First-principles data

We ran RPBE on HfRh (110) in Pm$\bar{3}$m, no. 221 and found that its adsorption energy of H by RPBE is -0.449 eV.
When Zr$_2$Be$_2$Pb (201) in P4/mbm, no. 127 is calculated with r²SCAN, the surface energy is 1.58 J/m2.